the product adduct in the gas-phase ligand-exchange reaction of WH(O)2Cl with AlH3 to give WH2(O)2 and AlH2Cl (singlet) was studied in ωB97X-D3(BJ), where its r(W–Cl) of the scissile bond equals 2.40 Å, its MBO of the W–Cl bond that breaks in the reaction equals 0.71, its r(Al–H) of the scissile bond equals 3.91 Å, its MBO of the Al–H bond that breaks in the reaction equals 0.00, its r_W–H (bond formed during the reaction) equals 1.71 Å and its bond order (Mayer) of the W–H bond formed on going from reactants to products equals 0.93. Within r2SCAN+rVV10, non-polar orthorhombic (Pbcn) Hf0.5Zr0.5O2 with N on 3.12% of the anion sites and F on 3.12% of the anion sites (stress-free, one quasi-random Hf16Zr16O60N2F2 cell) is found to have an ECN of Hf of 5.8, an average bond length of Hf of 2.085 Å, an ECN of Zr of 5.7, an average bond length of Zr of 2.095 Å, an ECN of O of 2.9 and an average bond length of O of 2.088 Å.